First-principles data

* gaseous RhClF5: r2SCAN-D4//ωB97X-D3(BJ) (remark: the doublet is spin-contaminated, so the true gap may be twice this) energy of the doublet relative to the quartet 46.4 kJ/mol
* gaseous Co(iPr-amd)2, iPr-amd: N,N'-diisopropylacetamidinato: r2SCAN-D4//PBE0-D3(BJ) energy of the doublet relative to the quartet 37.2 kJ/mol